Simulation summary

Q: What does PBE0 give for ordered Si₀.₅Sn₀.₂₅Ge₀.₂₅ [P31m] (remark: doubtful: it includes the strain energy of another functional's geometry)?
A: The ΔH_mix relative to SiGe (P6̄m2) and SiSn (P6̄m2) is 13.51 meV per atom.